Relaxed structures from a DFT study of the Si vacancy at the Si core of the 90° Shockley partial in SiC (F-43m)

They can include metastable forms and reference structures, such as a clean host or a free molecule. Learned potentials proposed many of the starting structures, and made any amorphous part.

The defect in the dipole's cell (C288Si287, charge +2), relaxed in r2SCAN:
575
Lattice="15.0888 -15.1411 0.0158 16.9147 15.1411 -0.0209 0 0 12.3218" pbc="T T T"
C 8.442 -7.89 0.015
Si 20.909 -7.246 0.004
C 15.64 -5.364 0.005
C 20.928 -5.376 0.008
Si 22.701 -4.778 0.024
Si 6.621 -4.696 0.008
Si 17.428 -4.736 0.003
C 22.752 -2.895 0.024
C 27.856 -2.912 0.004
Si 8.381 -2.127 0.004
Si 10.859 0.483 0.029
C 16.247 2.209 -0.005
C 27.278 2.156 0.001
C 5.906 2.261 -0.004
C 10.995 2.303 0.012
Si 12.79 2.889 0.009
C 18.142 4.732 -0.001
C 23.546 4.676 0.026
C 7.587 4.81 0
C 12.843 4.752 0.01
Si 25.352 5.321 0.002
Si 9.345 5.41 0.003
Si 14.619 5.375 0.005
Si 19.946 5.353 0.003
C 9.344 7.256 0.007
C 14.632 7.252 0.006
C 19.968 7.253 0
Si 11.109 7.865 0.024
Si 16.403 7.888 -0.001
Si 21.761 7.884 0.004
C 11.087 9.724 0.049
C 16.374 9.777 -0.007
C 21.748 9.795 -0.007
Si 12.836 10.362 0.004
Si 18.141 10.411 -0.011
C 8.059 -0.286 0.133
Si 23.542 2.751 0.063
Si 24.526 -2.318 0.17
C 25.06 -0.496 0.605
C 26.599 -0.491 1.311
C 13.072 -12.937 1.538
Si 14.833 -12.298 1.539
C 14.75 -10.409 1.543
C 20.039 -10.36 1.532
Si 11.135 -9.811 1.549
Si 16.515 -9.774 1.542
C 11.13 -7.891 1.546
C 16.495 -7.886 1.544
C 21.777 -7.863 1.546
Si 12.929 -7.259 1.546
Si 18.264 -7.252 1.543
C 12.959 -5.352 1.546
C 18.29 -5.369 1.543
C 7.555 -5.309 1.547
Si 9.37 -4.689 1.526
Si 14.765 -4.733 1.545
Si 20.064 -4.748 1.547
C 20.141 -2.865 1.54
C 3.857 -2.809 1.548
C 9.424 -2.768 1.495
C 14.858 -2.836 1.543
Si 11.294 -2.183 1.526
Si 16.68 -2.208 1.537
Si 5.643 -2.141 1.548
C 22.161 -0.38 1.487
C 11.592 -0.283 1.535
C 16.897 -0.32 1.519
C 5.392 -0.244 1.537
Si 3.524 0.349 1.525
Si 13.431 0.346 1.531
Si 18.738 0.311 1.495
Si 30.2 0.312 1.498
C 3.281 2.229 1.522
C 13.612 2.222 1.542
C 18.94 2.198 1.526
Si 26.275 2.722 1.548
Si 20.785 2.802 1.531
Si 4.99 2.916 1.513
Si 15.408 2.853 1.539
C 15.483 4.736 1.543
C 20.839 4.706 1.54
C 26.246 4.66 1.536
Si 6.692 5.43 1.525
Si 17.27 5.369 1.54
C 22.667 7.246 1.547
C 17.291 7.26 1.539
Si 13.751 7.878 1.548
Si 19.075 7.891 1.538
C 13.721 9.753 1.547
C 19.054 9.789 1.532
Si 15.473 10.399 1.533
Si 20.836 10.43 1.531
C 15.389 12.284 1.518
Si 17.132 12.931 1.513
C 16.933 14.823 1.494
Si 23.547 -7.276 1.556
Si 7.545 -7.246 1.557
C 23.545 -5.434 1.562
Si 25.296 -4.827 1.627
Si 21.919 -2.269 1.553
Si 26.973 -2.325 1.552
Si 8.472 0.532 1.615
C 8.423 2.35 1.564
Si 10.185 2.945 1.568
C 10.212 4.788 1.551
Si 22.651 5.321 1.565
Si 11.983 5.387 1.553
C 11.988 7.245 1.56
C 25.267 -2.987 1.716
C 24.382 2.105 1.654
Si 23.915 0.233 1.866
C 29.303 -0.335 3.001
Si 21.327 0.269 3.017
Si 27.415 0.265 2.957
Si 14.48 12.919 3.05
C 15.732 -12.928 3.08
Si 17.475 -12.285 3.082
C 12.058 -10.425 3.086
C 17.404 -10.403 3.084
Si 13.841 -9.786 3.084
Si 19.151 -9.752 3.082
C 8.443 -7.895 3.094
C 13.825 -7.888 3.086
C 19.135 -7.884 3.085
Si 15.609 -7.258 3.085
Si 20.893 -7.257 3.087
Si 10.238 -7.249 3.088
C 15.639 -5.365 3.085
C 20.902 -5.406 3.088
C 10.259 -5.322 3.083
Si 22.669 -4.835 3.094
Si 6.659 -4.657 3.089
Si 12.075 -4.714 3.088
Si 17.427 -4.737 3.084
C 22.673 -3.013 3.089
C 27.86 -2.898 3.098
C 12.149 -2.802 3.092
C 17.519 -2.847 3.081
C 6.667 -2.673 3.085
Si 2.89 -2.2 3.075
Si 14.003 -2.201 3.087
Si 19.314 -2.223 3.078
Si 8.605 -2.146 3.062
C 2.668 -0.305 3.058
C 9.158 -0.306 3.072
C 14.225 -0.309 3.086
C 19.521 -0.334 3.056
Si 0.852 0.324 3.054
Si 16.067 0.326 3.072
Si 10.874 0.367 3.12
Si 6.024 0.528 3.145
C 11.013 2.244 3.086
C 16.259 2.21 3.075
C 21.646 2.155 3.094
C 27.255 2.162 3.06
C 5.821 2.371 3.072
Si 18.072 2.84 3.071
Si 29.046 2.815 3.055
Si 12.786 2.87 3.087
Si 7.55 3.017 3.073
C 12.842 4.741 3.089
C 18.149 4.733 3.077
C 23.543 4.675 3.126
C 7.572 4.845 3.069
Si 25.353 5.317 3.084
Si 9.339 5.423 3.084
Si 14.618 5.371 3.084
Si 19.952 5.354 3.08
C 14.63 7.248 3.085
C 9.341 7.267 3.087
C 19.977 7.261 3.077
Si 11.111 7.86 3.105
Si 16.4 7.886 3.079
Si 21.773 7.896 3.082
C 11.097 9.708 3.13
C 16.37 9.773 3.074
C 21.771 9.824 3.072
Si 12.835 10.365 3.093
Si 18.135 10.407 3.069
C 18.047 12.298 3.056
Si 23.53 2.753 3.184
Si 24.356 -2.341 3.267
C 23.839 -0.51 3.731
Si 8.13 0.546 4.304
C 22.294 -0.499 4.403
C 26.743 -0.379 4.542
C 13.054 -12.94 4.618
Si 14.823 -12.303 4.623
C 14.744 -10.412 4.627
C 20.033 -10.355 4.636
Si 11.154 -9.79 4.629
Si 16.51 -9.776 4.627
C 11.142 -7.88 4.628
C 16.492 -7.889 4.627
C 21.776 -7.857 4.631
Si 7.544 -7.25 4.635
Si 12.934 -7.253 4.627
Si 18.26 -7.255 4.628
Si 23.547 -7.265 4.642
C 18.285 -5.376 4.627
C 23.547 -5.417 4.646
C 7.553 -5.316 4.63
C 12.964 -5.349 4.627
Si 20.058 -4.761 4.627
Si 9.366 -4.692 4.636
Si 14.768 -4.732 4.627
C 20.128 -2.889 4.622
C 3.828 -2.832 4.613
C 9.408 -2.761 4.647
C 14.861 -2.835 4.628
Si 21.902 -2.325 4.611
Si 26.968 -2.268 4.629
Si 5.596 -2.163 4.61
Si 16.679 -2.207 4.623
C 5.222 -0.283 4.63
C 16.886 -0.318 4.62
Si 3.446 0.34 4.62
Si 18.713 0.315 4.602
Si 30.173 0.309 4.563
C 3.265 2.228 4.615
C 13.622 2.223 4.627
C 18.927 2.203 4.617
C 8.428 2.35 4.57
Si 20.764 2.816 4.619
Si 26.346 2.802 4.634
Si 4.972 2.924 4.619
Si 10.183 2.931 4.604
Si 15.415 2.852 4.62
C 15.486 4.736 4.622
C 20.832 4.715 4.625
C 26.283 4.705 4.619
C 10.213 4.783 4.616
Si 22.644 5.331 4.647
Si 6.689 5.436 4.611
Si 11.983 5.386 4.629
Si 17.272 5.367 4.619
C 11.989 7.245 4.64
C 22.663 7.25 4.627
C 17.289 7.256 4.618
Si 13.751 7.875 4.627
Si 19.072 7.884 4.617
C 13.723 9.747 4.626
C 19.045 9.779 4.609
Si 15.471 10.399 4.612
Si 20.823 10.415 4.608
C 15.385 12.288 4.596
Si 17.127 12.931 4.593
C 16.92 14.824 4.571
Si 25.305 -4.816 4.684
C 25.283 -2.967 4.739
Si 11.289 -2.175 4.658
C 11.585 -0.277 4.697
Si 13.432 0.346 4.65
C 24.56 2.14 4.739
Si 24.992 0.26 4.95
C 7.86 -0.287 5.942
Si 21.5 0.26 6.047
Si 8.33 -2.165 6.112
C 19.607 -0.338 6.102
C 29.382 -0.338 6.121
Si 27.58 0.263 6.077
Si 6.048 0.372 6.143
C 21.678 2.155 6.136
C 5.885 2.256 6.132
Si 7.579 2.976 6.106
C 7.577 4.815 6.136
Si 18.135 10.406 6.148
C 18.047 12.297 6.137
Si 14.484 12.909 6.139
C 15.73 -12.93 6.167
Si 17.475 -12.287 6.172
C 12.061 -10.42 6.171
C 17.406 -10.401 6.171
Si 13.843 -9.783 6.17
Si 19.154 -9.746 6.175
C 8.443 -7.894 6.176
C 13.825 -7.886 6.168
C 19.142 -7.873 6.172
Si 10.239 -7.253 6.171
Si 15.609 -7.257 6.168
Si 20.906 -7.243 6.173
C 15.64 -5.364 6.168
C 20.927 -5.373 6.172
C 10.265 -5.333 6.168
Si 22.701 -4.777 6.186
Si 6.605 -4.715 6.165
Si 12.08 -4.723 6.173
Si 17.428 -4.736 6.167
C 22.753 -2.894 6.185
C 27.856 -2.912 6.166
C 6.539 -2.814 6.153
C 12.165 -2.818 6.182
C 17.524 -2.845 6.162
Si 2.89 -2.205 6.16
Si 14.007 -2.205 6.175
Si 19.326 -2.22 6.154
C 2.663 -0.312 6.174
C 14.227 -0.313 6.189
Si 0.839 0.321 6.154
Si 16.055 0.324 6.166
Si 10.925 0.514 6.239
C 16.251 2.209 6.164
C 27.278 2.155 6.163
C 11.039 2.339 6.158
Si 18.065 2.841 6.157
Si 23.542 2.75 6.224
Si 29.056 2.825 6.152
Si 12.813 2.905 6.161
C 18.143 4.731 6.162
C 23.546 4.675 6.187
C 12.854 4.765 6.168
Si 19.945 5.349 6.164
Si 25.352 5.319 6.163
Si 9.342 5.413 6.152
Si 14.625 5.381 6.164
C 19.965 7.248 6.16
C 9.342 7.257 6.161
C 14.634 7.256 6.166
Si 11.107 7.866 6.182
Si 16.402 7.889 6.159
Si 21.756 7.876 6.164
C 11.087 9.724 6.209
C 16.37 9.775 6.153
C 21.736 9.782 6.151
Si 12.835 10.362 6.165
Si 24.526 -2.318 6.331
C 25.061 -0.497 6.765
Si 8.634 0.541 7.372
C 26.6 -0.491 7.473
C 22.162 -0.381 7.648
C 8.453 2.355 7.611
C 13.071 -12.938 7.705
Si 14.832 -12.299 7.709
C 14.749 -10.41 7.709
C 20.051 -10.389 7.705
Si 11.134 -9.812 7.712
Si 16.514 -9.774 7.71
C 11.13 -7.893 7.711
C 16.495 -7.887 7.708
C 21.78 -7.877 7.708
Si 7.543 -7.25 7.716
Si 12.929 -7.261 7.71
Si 18.264 -7.252 7.711
Si 23.548 -7.28 7.716
C 12.961 -5.356 7.712
C 18.29 -5.37 7.707
C 23.544 -5.437 7.722
C 7.546 -5.318 7.704
Si 9.351 -4.671 7.688
Si 14.766 -4.736 7.709
Si 20.065 -4.749 7.711
C 20.142 -2.866 7.702
C 3.834 -2.827 7.702
C 14.861 -2.84 7.712
C 9.369 -2.718 7.656
Si 21.92 -2.27 7.714
Si 26.972 -2.325 7.713
Si 5.613 -2.185 7.706
Si 11.264 -2.171 7.703
Si 16.682 -2.21 7.703
C 5.392 -0.286 7.732
C 16.902 -0.321 7.69
Si 3.519 0.338 7.713
Si 13.4 0.344 7.733
Si 18.74 0.31 7.661
Si 30.197 0.311 7.668
C 3.298 2.22 7.692
C 13.602 2.222 7.709
C 18.94 2.196 7.69
Si 26.274 2.721 7.71
Si 20.784 2.8 7.694
Si 5.022 2.879 7.683
Si 15.401 2.851 7.704
Si 10.19 2.978 7.689
C 15.48 4.734 7.704
C 20.838 4.703 7.702
C 26.246 4.659 7.698
C 10.217 4.812 7.699
Si 22.65 5.318 7.726
Si 6.702 5.411 7.684
Si 11.987 5.397 7.708
Si 17.267 5.366 7.701
C 22.664 7.241 7.707
C 11.991 7.253 7.719
C 17.287 7.256 7.7
Si 13.752 7.881 7.708
Si 19.07 7.884 7.698
C 13.721 9.755 7.708
C 19.044 9.781 7.691
Si 15.472 10.399 7.695
Si 20.823 10.414 7.69
C 15.388 12.283 7.681
Si 17.129 12.929 7.679
C 16.926 14.821 7.674
Si 25.296 -4.829 7.787
C 11.533 -0.281 7.787
C 24.382 2.104 7.816
C 25.267 -2.988 7.876
Si 23.916 0.232 8.027
C 8.557 -0.19 9.037
Si 27.413 0.264 9.12
C 15.746 -12.93 9.245
Si 17.494 -12.29 9.248
C 12.057 -10.426 9.248
C 17.411 -10.408 9.248
Si 13.84 -9.787 9.247
Si 19.163 -9.767 9.246
C 13.825 -7.89 9.248
C 19.139 -7.895 9.248
Si 15.608 -7.26 9.247
Si 20.898 -7.27 9.249
Si 10.233 -7.241 9.248
C 15.641 -5.368 9.247
C 10.248 -5.305 9.24
Si 6.64 -4.679 9.246
Si 12.07 -4.714 9.248
Si 17.428 -4.738 9.246
C 17.523 -2.849 9.242
C 6.618 -2.739 9.235
Si 2.897 -2.206 9.243
Si 13.992 -2.207 9.249
Si 19.317 -2.224 9.239
Si 8.464 -2.081 9.209
C 2.695 -0.313 9.243
C 19.527 -0.336 9.218
C 29.298 -0.336 9.166
Si 0.865 0.322 9.228
Si 16.062 0.323 9.239
Si 21.329 0.268 9.179
Si 6.264 0.422 9.244
C 16.25 2.208 9.24
C 27.253 2.161 9.222
C 5.923 2.26 9.217
C 10.961 2.267 9.235
Si 18.067 2.838 9.234
Si 29.044 2.815 9.218
Si 7.621 2.938 9.198
Si 12.755 2.866 9.242
C 12.833 4.741 9.247
C 18.144 4.73 9.239
C 7.594 4.801 9.216
Si 25.352 5.318 9.245
Si 9.347 5.419 9.242
Si 14.611 5.368 9.243
Si 19.948 5.35 9.242
C 14.628 7.247 9.246
C 9.342 7.264 9.247
C 19.971 7.255 9.238
Si 16.399 7.885 9.24
Si 21.766 7.888 9.243
C 16.369 9.772 9.235
C 21.758 9.807 9.231
Si 18.136 10.405 9.231
C 18.051 12.297 9.22
Si 14.479 12.918 9.213
C 8.44 -7.893 9.255
C 20.904 -5.414 9.25
Si 22.67 -4.84 9.256
C 22.674 -3.016 9.25
C 27.859 -2.898 9.261
C 12.136 -2.807 9.252
C 14.215 -0.316 9.259
Si 10.58 0.422 9.29
C 21.647 2.154 9.256
Si 23.53 2.752 9.345
C 23.542 4.675 9.288
Si 11.112 7.86 9.265
C 11.097 9.708 9.291
Si 12.835 10.365 9.254
Si 24.357 -2.343 9.429
C 23.839 -0.511 9.892
C 22.295 -0.5 10.564
C 26.741 -0.38 10.704
Si 30.175 0.309 10.724
C 16.923 14.822 10.732
C 13.057 -12.94 10.778
Si 14.828 -12.303 10.781
C 14.746 -10.413 10.786
C 20.059 -10.388 10.783
Si 11.152 -9.788 10.789
Si 16.512 -9.777 10.785
C 11.139 -7.877 10.785
C 16.493 -7.89 10.787
C 21.785 -7.879 10.79
Si 12.934 -7.254 10.786
Si 18.261 -7.257 10.784
Si 23.551 -7.272 10.805
Si 7.542 -7.247 10.797
C 12.964 -5.353 10.783
C 18.286 -5.378 10.786
C 23.547 -5.422 10.809
C 7.547 -5.314 10.789
Si 20.059 -4.764 10.786
Si 25.305 -4.818 10.846
Si 9.348 -4.663 10.783
Si 14.768 -4.735 10.785
C 20.129 -2.891 10.783
C 3.85 -2.821 10.78
C 14.862 -2.841 10.782
C 9.366 -2.709 10.779
Si 21.903 -2.326 10.772
Si 26.967 -2.269 10.79
Si 5.635 -2.175 10.775
Si 11.244 -2.176 10.794
Si 16.68 -2.21 10.78
C 5.434 -0.28 10.76
C 11.442 -0.277 10.798
C 16.893 -0.321 10.776
Si 3.554 0.342 10.763
Si 13.374 0.348 10.783
Si 18.716 0.314 10.761
C 3.314 2.223 10.766
C 13.587 2.221 10.784
C 18.927 2.202 10.777
C 8.445 2.494 10.768
Si 15.396 2.849 10.779
Si 20.764 2.816 10.78
Si 26.345 2.802 10.795
Si 5.04 2.881 10.769
Si 10.187 2.953 10.776
C 15.476 4.733 10.783
C 20.831 4.715 10.786
C 26.282 4.706 10.78
C 10.222 4.806 10.785
Si 22.643 5.332 10.808
Si 6.713 5.404 10.768
Si 11.988 5.393 10.791
Si 17.267 5.365 10.78
C 11.992 7.249 10.803
C 17.288 7.255 10.78
C 22.662 7.251 10.789
Si 13.753 7.877 10.788
Si 19.073 7.885 10.779
C 13.725 9.748 10.788
C 19.05 9.783 10.771
Si 15.473 10.4 10.774
Si 20.831 10.419 10.771
C 15.388 12.289 10.759
Si 17.131 12.931 10.756
C 25.282 -2.969 10.9
C 24.559 2.14 10.9
Si 24.991 0.259 11.112
Si 21.501 0.26 12.207
Si 27.579 0.263 12.236
C 15.741 -12.929 12.317
Si 17.489 -12.288 12.317
C 12.061 -10.418 12.329
C 17.412 -10.402 12.321
Si 13.843 -9.782 12.328
Si 19.161 -9.749 12.316
C 13.825 -7.885 12.327
C 19.145 -7.875 12.322
Si 15.609 -7.257 12.327
Si 10.238 -7.248 12.324
C 10.262 -5.327 12.313
Si 12.078 -4.721 12.32
C 6.575 -2.787 12.323
C 12.162 -2.817 12.314
C 17.524 -2.845 12.321
Si 2.91 -2.199 12.32
Si 14.003 -2.206 12.318
Si 19.326 -2.221 12.313
C 2.709 -0.307 12.3
C 14.218 -0.314 12.309
C 19.609 -0.338 12.261
C 29.38 -0.339 12.278
Si 0.862 0.323 12.295
Si 16.051 0.323 12.307
Si 6.235 0.398 12.29
C 21.679 2.156 12.297
Si 18.063 2.842 12.314
Si 29.056 2.826 12.31
Si 7.594 2.953 12.315
C 18.06 12.304 12.299
Si 14.485 12.91 12.299
